Calculated properties

GeSSe, sheet by PET-MAD-S 1.6+D3(BJ) (machine-learned potential) → formation energy from the elements -0.18 eV atom⁻¹
NaBiSn2O6 [P4/mmm] by WC → formation energy from the elements -1.44 eV atom⁻¹
TaNbSi2 [R-3m] by r²SCAN (remark: doubtful: it includes the strain energy of another functional's geometry) → formation energy from the elements -0.13 eV atom⁻¹
TiNiGa [P-62m] by SevenNet-0 (machine-learned potential) → formation energy from the elements -0.59 eV atom⁻¹
PdCoGaAl [P4mm] by GGA-PBE (remark: doubtful: it includes the strain energy of another functional's geometry) → formation energy from the elements -0.54 eV atom⁻¹
ScInN2 [R-3m] by r²SCAN (remark: doubtful: it includes the strain energy of another functional's geometry) → formation energy from the elements -1.03 eV atom⁻¹
HfSiCSn [P3m1] by MACE-MPA-0 (machine-learned potential) → formation energy from the elements 0.33 eV atom⁻¹
AsTaSe4 [Cmmm] by PW91 (remark: doubtful: it includes the strain energy of another functional's geometry) → formation energy from the elements -0.25 eV atom⁻¹
SnMoSe4 [P-6m2] by r²SCAN (remark: doubtful: it includes the strain energy of another functional's geometry) → formation energy from the elements -0.32 eV atom⁻¹
AgCuGa2O4 [P-6m2] by MACE-MPA-0 (machine-learned potential) → formation energy from the elements -1.42 eV atom⁻¹
CeYIr6B4 [P6/mmm] by GGA-PBE (remark: doubtful: it includes the strain energy of another functional's geometry) → formation energy from the elements -0.66 eV atom⁻¹
ZrTiGeSi3 [C2] by PW91 (remark: doubtful: it includes the strain energy of another functional's geometry) → formation energy from the elements -0.47 eV atom⁻¹
PtIrSi2 [Pm] by SCAN (remark: doubtful: it includes the strain energy of another functional's geometry) → formation energy from the elements -0.84 eV atom⁻¹
Al4NPAs2 [R3m] by LAK (remark: doubtful: it includes the strain energy of another functional's geometry) → formation energy from the elements -0.54 eV atom⁻¹
Li8TiO6 [P63cm] by MACE-MPA-0 (machine-learned potential) → formation energy from the elements -2.27 eV atom⁻¹
CdGeSi2O7 [C2] by GGA-PBE → formation energy from the elements -2.11 eV atom⁻¹
ScInO3 [R3c] by GGA-PBE → formation energy from the elements -2.52 eV atom⁻¹
RhCo [P-3m1] by PW91 (remark: doubtful: it includes the strain energy of another functional's geometry) → formation energy from the elements 0.05 eV atom⁻¹
LaIr3Si2 [P6/mmm] by PET-MAD-S 1.6 (machine-learned potential) → formation energy from the elements -1.02 eV atom⁻¹
Ti3Cu2Ag [Pmmn] by AM05 (remark: doubtful: it includes the strain energy of another functional's geometry) → formation energy from the elements -0.10 eV atom⁻¹
LiAsI4 [C2/m] by LDA → formation energy from the elements -0.89 eV atom⁻¹
VCrMo4N6 [P3m1] by PET-OMat-S (machine-learned potential) → formation energy from the elements -0.60 eV atom⁻¹
HfSnO4 [P-4m2] by GGA-PBE → formation energy from the elements -2.44 eV atom⁻¹
Ta3VS10 [Cm] by GGA-PBE → formation energy from the elements -0.67 eV atom⁻¹